Computed values

formula; space group; case; functional; calculated E_gap [eV]
U2Co3Si(10-10) slab; P6_3/mmc; film thickness 8.7 Å; rVV10; 0.00
CdSnWO6; P42nm; -; PBEsol; 2.03
Ca2LaAu2; P4/mbm; (100) surface, 11.8 Å film; PBEsol; 0.00
K3Cl2I(11-20) slab; P-3m1; film thickness 4.6 Å; HSE06; 4.80
Cs3InF4; R3m; -; HSE06; 4.08
Mg2Nb2O7; C2/m; -; HSEsol; 5.08
Ti5In(10-10) slab; P-62m; film thickness 17.5 Å; HSE06; 0.00
SbSe2; C2/m; freestanding sheet, 4-layer slab; HSE12s; 1.30